{"compound": "substitutional C on the Si site near the SiO2/4H-SiC(11-20) interface", "system": "mixed C/O coordination (1 C, 3 O), 0.6 Å inside a-SiO2 from interface 2", "method": "HSE06", "remark": "one site in one model; involves a charge that breaks a bond of the interface's own", "net spin moment, q = -1 [μB]": 1, "d(C–O), shortest bond of the C atom, q = -1 [angstrom]": 1.212, "partial charge of the carbon atom from intrinsic atomic orbitals, charge state -1 [e]": 0.60, "largest Hirshfeld-projected spin on any one atom, an C atom, charge state -1 [μB]": 0.59}
{"compound": "N substituting for O, with H added, near the a-HfO2/a-InGa3Zn2O8 interface", "system": "in the amorphous InGa3Zn2O8, 2.3 Å away from interface 1", "method": "HSE06", "remark": "one site in one model; the passivant doesn't stay bonded at the defect; its depth differs with its charge", "net spin moment, q = +6 [μB]": 0.00}